DFT results

Sr2PtH6 (Fm-3m); DFT (PBEsol); phonon-limited resistivity at 300 K along the best direction: 110.31 μΩ cm; ratio of the highest to the lowest resistivity by direction: 1.00; phonon-limited resistivity at 77 K by Ziman's formula: 17.50 μΩ cm; rise of the phonon-limited resistivity with temperature at 300 K: 0.51 % per K; Drude lifetime of the electrons at 300 K: 9.7 fs; plasma energy in PBEsol: 2.13 eV
SrIrAs (P213); DFT (PBEsol); phonon-limited resistivity at 300 K along the best direction: 45.43 μΩ cm; ratio of the highest to the lowest resistivity by direction: 1.00; phonon-limited resistivity at 77 K by Ziman's formula: 8.60 μΩ cm; rise of the phonon-limited resistivity with temperature at 300 K: 0.353 % per K; Drude lifetime of the electrons at 300 K: 17.3 fs; plasma energy in PBEsol: 2.50 eV
TiGa2 (Cmmm); r2SCAN meta-GGA; phonon-limited resistivity at 300 K along the best direction: 17.38 μΩ cm; ratio of the highest to the lowest resistivity by direction: 1.70; phonon-limited resistivity at 77 K by Ziman's formula in r2SCAN: 2.57 μΩ cm; rise of the phonon-limited resistivity with temperature at 300 K in r2SCAN: 0.378 % per K; Drude lifetime of the electrons at 300 K in r2SCAN: 16.1 fs; plasma energy in r2SCAN: 3.82 eV
MgAg4 (I4/m); DFT (PBEsol); phonon-limited resistivity at 300 K along the best direction: 2.75 μΩ cm; ratio of the highest to the lowest resistivity by direction: 1.04; phonon-limited resistivity at 77 K by Ziman's formula: 0.52 μΩ cm; rise of the phonon-limited resistivity with temperature at 300 K: 0.35 % per K; Drude lifetime of the electrons at 300 K: 24.7 fs; plasma energy in PBEsol: 8.44 eV
Lu4SnCN2 (P3m1); DFT (PBEsol); phonon-limited resistivity at 300 K along the best direction: 25.99 μΩ cm; ratio of the highest to the lowest resistivity by direction: 72.79; resistivity at 300 K of a square wire 8 nm wide: 37.0 μΩ cm
TiMoNi6 (P-6m2); DFT (PBEsol); phonon-limited resistivity at 300 K along the best direction: 20.04 μΩ cm; ratio of the highest to the lowest resistivity by direction: 1.45; phonon-limited resistivity at 77 K by Ziman's formula: 2.47 μΩ cm; rise of the phonon-limited resistivity with temperature at 300 K: 0.38 % per K; Drude lifetime of the electrons at 300 K: 23.2 fs; plasma energy in PBEsol: 3.07 eV
B2 rhodium aluminide (Pm-3m); DFT (PBEsol); phonon-limited resistivity at 300 K along the best direction: 4.41 μΩ cm; ratio of the highest to the lowest resistivity by direction: 1.00; resistivity at 300 K of a square wire 8 nm wide: 35.2 μΩ cm
ScCu2Si2 (I4/mmm); DFT (PBEsol); phonon-limited resistivity at 300 K along the best direction: 9.44 μΩ cm; ratio of the highest to the lowest resistivity by direction: 1.12; phonon-limited resistivity at 77 K by Ziman's formula: 1.11 μΩ cm; rise of the phonon-limited resistivity with temperature at 300 K: 0.393 % per K; Drude lifetime of the electrons at 300 K: 25.1 fs; plasma energy in PBEsol: 4.46 eV